Calculated properties

r2SCAN predicts that Cl_O in amorphous Ga-Zn oxide (Ga:Zn = 1:1) (at an O site with original bond lengths of 1.83 and 1.84 Å (Ga–O) and 1.98 Å (Zn–O)) (remark: a learned potential made the glass; not checked against measurements; one site in one model) has a reaction energy for filling the oxygen vacancy with ½Cl<sub>2</sub> (charge state 0 → +1, Fermi level at the CBM, negative if favorable) of -1.79 eV and a reaction energy for filling the oxygen vacancy with ½Cl<sub>2</sub> (charge state +2 → +1, Fermi level at the CBM, negative if favorable) of -3.13 eV.
HSE06 gives the F_O defect in a-In-Ga-Zn-O with a cation ratio of In:Ga:Zn = 1:1:2 (where the host O had bonds of 1.90, 2.08, 2.09 and 2.25 Å to Ga, Zn, In and Zn, respectively) (remark: a learned potential made the glass; not checked against measurements; one site in one model; includes a lasting rearrangement of the glass) a reaction energy for filling the oxygen vacancy with ½F<sub>2</sub> (charge state 0 → +1, Fermi level at the CBM, negative if favorable) of -3.53 eV and a reaction energy for filling the oxygen vacancy with ½F<sub>2</sub> (charge state +2 → +1, Fermi level at the CBM, negative if favorable) of -3.75 eV.
HISS gives a single F-for-O substitution in amorphous-phase Ga<sub>2</sub>O<sub>3</sub> (at the oxygen site whose three bonds to gallium measured 1.82, 1.84 and 1.89 Å before defect formation) (remark: a learned potential made the glass; not checked against measurements; one site in one model) a reaction energy for filling the oxygen vacancy with ½F<sub>2</sub> (charge state 0 → +1, Fermi level at the CBM, negative if favorable) of -3.50 eV and a reaction energy for filling the oxygen vacancy with ½F<sub>2</sub> (charge state +2 → +1, Fermi level at the CBM, negative if favorable) of -5.40 eV.
r2SCAN gives the nitrogen-on-oxygen substitutional defect in InGaZnO<sub>4</sub> (amorphous, low density, 5.24 g/cm³) (at an O site with original Zn–O bonds of 1.99 and 2.00 Å and In–O bonds of 2.05 and 2.16 Å) (remark: a learned potential made the glass; not checked against measurements, and a related check on crystals missed; one site in one model) a reaction energy for filling the oxygen vacancy with ½N<sub>2</sub> (charge state 0 → -1, Fermi level at the CBM, negative if favorable) of 0.61 eV and a reaction energy for filling the oxygen vacancy with ½N<sub>2</sub> (charge state +2 → -1, Fermi level at the CBM, negative if favorable) of 0.78 eV.
HISS predicts that N on O's site in amorphous In-Ga-Zn oxide (In:Ga:Zn = 3:2:1) (at an O site originally bonded to Ga at 1.87 Å, Zn at 2.04 Å, Zn at 2.09 Å, In at 2.10 Å) (remark: a learned potential made the glass; not checked against measurements, and a related check on crystals missed; one site in one model) has a reaction energy for filling the oxygen vacancy with ½N<sub>2</sub> (charge state 0 → -1, Fermi level at the CBM, negative if favorable) of -0.74 eV and a reaction energy for filling the oxygen vacancy with ½N<sub>2</sub> (charge state +2 → -1, Fermi level at the CBM, negative if favorable) of -1.29 eV.
r2SCAN gives N_O in amorphous In-Ga oxide (In:Ga = 3:1) (at an O site with original bond lengths of 1.81 and 1.99 Å (Ga–O) and 2.10 Å (In–O)) (remark: a learned potential made the glass; not checked against measurements, and a related check on crystals missed; one site in one model; includes a lasting rearrangement of the glass) a reaction energy for filling the oxygen vacancy with ½N<sub>2</sub> (charge state 0 → -1, Fermi level at the CBM, negative if favorable) of 0.76 eV and a reaction energy for filling the oxygen vacancy with ½N<sub>2</sub> (charge state +2 → -1, Fermi level at the CBM, negative if favorable) of 1.43 eV.
HSE06 predicts that F on O's site in amorphous In-Ga oxide (In:Ga = 1:1) (at an O site originally bonded to Ga at 1.84 Å, Ga at 1.85 Å, In at 2.18 Å) (remark: a learned potential made the glass; not checked against measurements; one site in one model) has a reaction energy for filling the oxygen vacancy with ½F<sub>2</sub> (charge state 0 → +1, Fermi level at the CBM, negative if favorable) of -4.02 eV and a reaction energy for filling the oxygen vacancy with ½F<sub>2</sub> (charge state +2 → +1, Fermi level at the CBM, negative if favorable) of -4.74 eV.
HSE06 (relaxed in HSE06) predicts that F on O's site in amorphous In-Ga-Zn oxide (In:Ga:Zn = 5:1:3) (at an O site originally bonded to Ga at 1.85 Å, Zn at 1.94 Å, Zn at 1.95 Å) (remark: a learned potential made the glass; not checked against measurements; one site in one model) has a reaction energy for filling the oxygen vacancy with ½F<sub>2</sub> (charge state 0 → +1, Fermi level at the CBM, negative if favorable) of -4.48 eV and a reaction energy for filling the oxygen vacancy with ½F<sub>2</sub> (charge state +2 → +1, Fermi level at the CBM, negative if favorable) of -4.30 eV.
DD-PBE0 gives the F_O defect in a-In-Ga-Zn-O with a cation ratio of In:Ga:Zn = 3:1:1 (original O-site coordination: 1 Ga + 3 In at 2.00, 2.19, 2.32 and 2.34 Å, respectively) (remark: a learned potential made the glass; not checked against measurements; one site in one model) a reaction energy for filling the oxygen vacancy with ½F<sub>2</sub> (charge state 0 → +1, Fermi level at the CBM, negative if favorable) of -5.18 eV and a reaction energy for filling the oxygen vacancy with ½F<sub>2</sub> (charge state +2 → +1, Fermi level at the CBM, negative if favorable) of -5.09 eV.
DD-PBE0 predicts that F on O's site in amorphous In-Ga-Zn oxide (In:Ga:Zn = 1:4:1) (at an O site originally bonded to Ga at 1.91 Å, Zn at 1.92 Å, In at 2.44 Å) (remark: a learned potential made the glass; not checked against measurements; one site in one model) has a reaction energy for filling the oxygen vacancy with ½F<sub>2</sub> (charge state 0 → +1, Fermi level at the CBM, negative if favorable) of -4.32 eV and a reaction energy for filling the oxygen vacancy with ½F<sub>2</sub> (charge state +2 → +1, Fermi level at the CBM, negative if favorable) of -4.96 eV.
HSE06 gives the N_O defect in a-In-Ga-Zn-O with a cation ratio of In:Ga:Zn = 4:2:3 (averaged over sites) (remark: a learned potential made the glass; not checked against measurements, and a related check on crystals missed) a reaction energy for filling the oxygen vacancy with ½N<sub>2</sub> (charge state 0 → -1, Fermi level at the CBM, negative if favorable) of 0.46 eV.
HSE06 predicts that Cl_O in amorphous Ga-Zn oxide (Ga:Zn = 1:5) (original O-site coordination: 1 Ga + 3 Zn at 1.82, 1.94, 2.07 and 2.11 Å, respectively) (remark: a learned potential made the glass; not checked against measurements; one site in one model) has a reaction energy for filling the oxygen vacancy with ½Cl<sub>2</sub> (charge state 0 → +1, Fermi level at the CBM, negative if favorable) of -0.86 eV and a reaction energy for filling the oxygen vacancy with ½Cl<sub>2</sub> (charge state +2 → +1, Fermi level at the CBM, negative if favorable) of -1.73 eV.
DD-PBE0 predicts that N_O in amorphous In-Zn oxide (In:Zn = 1:1) (in place of an O atom that was bonded to four In atoms at 2.10, 2.14, 2.17 and 2.18 Å) (remark: a learned potential made the glass; not checked against measurements, and a related check on crystals missed; one site in one model) has a reaction energy for filling the oxygen vacancy with ½N<sub>2</sub> (charge state 0 → -1, Fermi level at the CBM, negative if favorable) of 0.46 eV and a reaction energy for filling the oxygen vacancy with ½N<sub>2</sub> (charge state +2 → -1, Fermi level at the CBM, negative if favorable) of 0.55 eV.
r2SCAN gives F_O in amorphous In-Ga oxide (In:Ga = 2:1) (in place of an O atom that was bonded to four In atoms at 2.08, 2.14, 2.15 and 2.40 Å) (remark: a learned potential made the glass; not checked against measurements; one site in one model) a reaction energy for filling the oxygen vacancy with ½F<sub>2</sub> (charge state 0 → +1, Fermi level at the CBM, negative if favorable) of -5.24 eV and a reaction energy for filling the oxygen vacancy with ½F<sub>2</sub> (charge state +2 → +1, Fermi level at the CBM, negative if favorable) of -4.54 eV.
HSE06 (relaxed in HSE06) gives N_O in amorphous Ga-Zn oxide (Ga:Zn = 1:2) (in place of an O atom that was bonded to four Zn atoms at 1.96, 1.97, 1.99 and 2.00 Å) (remark: a learned potential made the glass; not checked against measurements, and a related check on crystals missed; one site in one model) a reaction energy for filling the oxygen vacancy with ½N<sub>2</sub> (charge state 0 → -1, Fermi level at the CBM, negative if favorable) of 0.08 eV and a reaction energy for filling the oxygen vacancy with ½N<sub>2</sub> (charge state +2 → -1, Fermi level at the CBM, negative if favorable) of -0.85 eV.
DD-PBE0 predicts that the N_O defect in a-In-Ga-Zn-O with a cation ratio of In:Ga:Zn = 4:1:1 (original O-site coordination: 1 Ga + 3 In at 2.07, 2.18, 2.19 and 2.20 Å, respectively) (remark: a learned potential made the glass; not checked against measurements, and a related check on crystals missed; one site in one model) has a reaction energy for filling the oxygen vacancy with ½N<sub>2</sub> (charge state +2 → -1, Fermi level at the CBM, negative if favorable) of 1.06 eV.